Calculated properties

1. Mg2MnWO6 (space group P21/c), spins alternating (001) planes: SCAN largest spin moment on one atom 4.421 μB
2. Rb₂MnFeC₆N₆ (space group Fm3̄m, No. 225), +1% uniaxial strain along [111], other dimensions held: r2SCAN-L net magnetic moment 0.1 μB/atom
3. KNp₂S₆ (space group Immm, No. 71): r2SCAN (remark: doubtful: the average over energy may be far from the value at the Fermi level itself, and can even change the other way) density of states within about 0.2 eV of the Fermi level 0.627 states/eV per atom
4. Ba₃ZrTi₂O₉ (space group Amm2, No. 38), at 6 GPa: evGW0@r2SCAN calculated smallest direct gap 4.110 eV
5. Cd₃ZnS₄ (space group P4̄3m, No. 215): PBEsol hole mass (harmonic mean over directions) 0.306 m_e
6. Ta2PtNiCu2Al2 (space group P-4m2): BEEF-vdW density of states within about 0.2 eV of the Fermi level 0.460 states/eV per atom
7. cubic Laves phase ZrCo₂, +1.5% biaxial strain in the (001) plane: MACE-MPA-0 (machine-learned potential) lowest optical phonon at the zone centre (negative if imaginary) 100.9 cm⁻¹
8. CaCdPH (space group P6₃mc, No. 186), -1% biaxial strain in the (0001) plane: PBEsol mean electron effective mass 0.44 m_e
9. HfVS₃Se (space group Pm, No. 6): HSE06 largest spin moment on one atom 1.127 μB
10. Ge₃STe₂ (space group Cm, No. 8): LDA calculated band gap 0.4 eV
11. Sc₂Co₃Si (space group P6₃/mmc, No. 194): PBEsol elastic constant C33 296.3 GPa, elastic constant C44 64.13 GPa, Poisson's ratio (Hill average) 0.283, longitudinal speed of sound in a polycrystal 6.783 km/s, transverse speed of sound in a polycrystal 3.733 km/s, elastic Debye temperature 525.8 K
12. Mo₃Nb₇ (space group C2/m, No. 12): r2SCAN mean distance from the Mo site to its 8 nearest neighbours 2.804 Å
13. Sc₃IrCu₂Al₃ (space group P6̄2m, No. 189): r2SCAN density 5.800 g/cm³, mean distance to the nearest neighbour 2.616 Å, lattice constant a 6.584 Å, lattice constant c 4.081 Å, mean distance from the Ir site to its 9 nearest neighbours 2.639 Å
14. KGaPbS₄ (space group I4̄, No. 82): PBEsol+D3(BJ) mean electron effective mass 1.07 m_e
15. tetragonal thallium monosulfide (space group I4/mcm, No. 140): PBEsol (remark: without LO-TO splitting) highest zone-center phonon frequency 295 cm-1
16. LaAgGe₂Al (space group I4̄m2, No. 119): PBEsol (remark: without LO-TO splitting) highest zone-center phonon frequency 251 cm-1